PBEsol gives Ag2 Ba1 S4 Si1 in I222, orthorhombic a lowest zone-centre optic mode frequency (negative when imaginary) of 33.15 1/cm.